Simulation summary

amorphous InGaZnO4 of low density (5.24 g/cm³), O atom (bonded to 1 Ga and 2 Zn; 3.55 Å from the defect) at interstitial H (charge +1; as a hydroxyl; nearest metals Ga at 2.3 Å, Zn at 2.6 Å, In at 2.6 Å, Zn at 3.1 Å and Zn at 3.4 Å)
functional: LAK on r²SCAN geometries
remark: such values missed their lab check; a learned potential made the glass
nuclear quadrupole coupling constant C_Q of ¹⁷O: 4.68 MHz